Simulation summary

Crystal  Space group  Case  Theory  Remark  Result  measured
LaInF6  Fm-3m, No. 225  Cl dopant on a F site, 1 in 24  HSE06  doubtful: it includes the strain energy of another functional's geometry  ΔE_sub 2.43 eV  -
Ta2MoS5Se  -  2D form  r2SCAN  -  density of states N(E) averaged over approximately EF ± 0.4 eV 0.565 states/eV per atom  -
ScZnIn2  -  thin film exposing the (001) face, about 7 Å thick ({0001} on the underlying hexagonal axes), with Ga for the outermost In  WC  -  density of states N(E) averaged over approximately EF ± 0.2 eV 0.616 states/eV per atom  -
MnCoGe  P63/mmc  -  r2SCAN  -  theoretical energy gap 0.00 eV  -
TaWAu  P4/nmm, No. 129  -  LDA  -  density of states N(E) averaged over approximately EF ± 0.2 eV 0.733 states/eV per atom  -
Ti2InN  P63/mmc  (10-10) surface, 5.3 Å film  HSE06  -  theoretical energy gap 0.00 eV  bulk Ti2InN (Cr2AlC type, P63/mmc): band gap = 0 eV (a metal, no gap)
La2Pd4ZnAl3  C222, No. 21  Tl dopant on an Al site (4-fold site), 1 in 9  PBEsol  -  density of states N(E) averaged over approximately EF ± 0.4 eV 0.660 states/eV per atom  -
VFe4Pt5  P4/mmm, No. 123  -  optB88-vdW  -  magnetic moment per atom 1.27 Bohr magnetons per atom  -
YPd2Al  P6_3/mmc, No. 194  neutral Y-on-Pd antisite, 32-atom cell, from the pure elements  LDA  doubtful: it includes the strain energy of another functional's geometry  energy of formation 2.20 eV  -
Hf2TaZr3GaBi2  Amm2, No. 38  -  r2SCAN  -  E_form -0.39 eV/atom  -
PdN2O6  -  sheet  LDA  -  ionisation energy 7.23 eV  -
Na2IrO4(001) surface  C2/m, No. 12  15.7 Å film  TASK  -  density of states N(E) averaged over approximately EF ± 0.2 eV 0.523 states/eV per atom; spin polarization P close to the Fermi level 99.94 %; maximum local spin moment 0.520 μB  -
ordered In0.125Ga0.875As  Pm, No. 6  neutral interstitial H atom, 32-atom cell, from the pure elements  vdW-DF-cx  doubtful: it includes the strain energy of another functional's geometry  energy of formation 1.73 eV  -
Ti6RhCu  I4/mmm, No. 139  -  PBEsol  -  wavenumber of the lowest-lying optical phonon at the Brillouin zone centre (negative if imaginary) 120.6 cm⁻¹  -
Rb2ZnGe(010) surface  Cmcm, No. 63  19.6 Å film  PET-OMAD-S+D3(BJ) (machine-learned potential)  -  E_surf 0.63 J/m^2  -
Ta3Si5C8  P3m1  N substituting for C (site 3 of 8), 12.5% N  r2SCAN  -  unit cell dimension a 3.156 Å; unit-cell parameter c 21.56 Å; doped-site bond distance d_avg, averaged over the 4 nearest neighbours 1.943 Å; relative variation of the volume per atom -1.478 %  -
cobalt(III) selenide (Co2Se3)  R-3c, No. 167  (0001) facet, 5.2 Å film  PBEsol  -  density of states N(E) averaged over approximately EF ± 0.4 eV 0.895 states/eV per atom; spin polarization P close to the Fermi level 7.94 %; maximum local spin moment 1.455 μB  -
Al4NP3  R3m  (11-20) surface, 3.7 Å film  HISS  -  ionisation energy 6.70 eV  -
TiTa2NbC4(110) surface  P4/mmm, No. 123  8.8 Å film  r²SCAN+SOC  doubtful: it includes the strain energy of another functional's geometry  E_surf 1.59 J/m^2  -
NbMnCoGa  -  thin film exposing the (110) face, about 10 Å thick  PBEsol  -  magnetic moment per atom 0.36 Bohr magnetons per atom  -
CrIr3  Pm-3m, No. 221  -  PBEsol  -  unit cell dimension a 3.777 Å  a = 3.801 Å (α', ordered Cu3Au type)
Ti6WIr5  Cmmm  -  r2SCAN  -  density of states N(E) averaged over approximately EF ± 0.4 eV 0.808 states/eV per atom  -
HRhS2  Pmn2_1, No. 31  -  HSE06+D3  -  atomic volume 15.8 Å3/atom  -
TiVCrMn(110) surface  F-43m, No. 216  8.2 Å film  LDA  -  theoretical energy gap 0.00 eV  -